Simulation summary

compound; symmetry; method; remark; formation energy [eV/atom]
orthorhombic Cd2 Cu1 Ga1 Se4; Pmn2_1; PET-OMAD-S+D3(BJ) (machine-learned potential); -; -0.42
tetragonal Ga2 Mg1 Te4; I-42m; r²SCAN; -; -0.58
monoclinic Bi1 O3 Sb1; P2_1; r²SCAN; doubtful: it includes the strain energy of another functional's geometry; -1.37
monoclinic Cd2 Pb1 Rb2 Se4; C2/m; rSCAN; doubtful: it includes the strain energy of another functional's geometry; -0.96
La4AsTe3; R-3m; r²SCAN; -; -1.87
CuAl3; R-3m; HSE; doubtful: it includes the strain energy of another functional's geometry; -0.05
rhombohedral ordered Sn0.5Ge1.5C3; R3m; SG4; doubtful: it includes the strain energy of another functional's geometry; 0.97
tetragonal B4 C4 Ca1 Sr1; I422; GGA-PBEsol; -; -0.31
trigonal Ba1 O8 S2 Sr1; P-3m1; SevenNet-l3i5+D3(BJ) (machine-learned potential); -; -2.29
hexagonal Ba3 Mn1 N3; P6_3/m; optPBE-vdW; doubtful: it includes the strain energy of another functional's geometry; -0.87
tetragonal Fe1 Pt2 Ta1; I4/mmm; GGA-PBEsol; -; -0.58
tetragonal As1 Ba2; I4/mmm; HSE; doubtful: it includes the strain energy of another functional's geometry; -0.95
rhombohedral La2 O6 Sr1 Zr1; R3; HSE; -; -3.41
Ta5Te4; I4/m; LDA; doubtful: it includes the strain energy of another functional's geometry; -0.19
tetragonal O6 Sr2 Ti1 Zr1; I4/m; MACE-MPA-0 (machine-learned potential); -; -3.33
orthorhombic Al1 Mo1 V2; Ama2; BEEF-vdW; -; -0.20
LaYCo2; Amm2; OFR2; doubtful: it includes the strain energy of another functional's geometry; -0.07
monoclinic O6 Sn1 Ta2; C2/m; BEEF-vdW; doubtful: it includes the strain energy of another functional's geometry; -2.51
Mg2RuH6; Fm-3m; r²SCAN; -; -0.40
hexagonal Co1 Ge1 Hf1; P-62m; GGA-PBEsol; -; -0.70
monoclinic silver metaborate; C2/c; N12; doubtful: it includes the strain energy of another functional's geometry; -1.55
monoclinic Ag1 Ga1 O8 S2; C2/m; r²SCAN; -; -1.47
orthorhombic Ge2 Pd1 Pt3; Pmc2_1; HSE; -; -0.61
tetragonal As2 Sr1 Zn2; I4/mmm; PET-OMAD-S (machine-learned potential); -; -0.61
tetragonal Nb1 Rh8; I4/mmm; SevenNet-l3i5 (machine-learned potential); -; -0.22
rhombohedral Co3 Ge4 Mo1; R3; GGA-PBEsol; -; -0.18
cubic Ir1 Mn1 Mo1 Si1; F-43m; GGA-PBEsol; -; -0.41
Ta2NbB4; P1; r²SCAN; -; -0.83
monoclinic Al2 As5 Ga1 In2; C2/m; r²SCAN; -; -0.16
tetragonal Au12 Nb2 Ni1 Zn1; I4/mmm; r²SCAN; -; 0.08
VTaCSe2; P3m1; OFR2; doubtful: it includes the strain energy of another functional's geometry; -0.81
Fr2MgF4; I4/mmm; r²SCAN; -; -3.28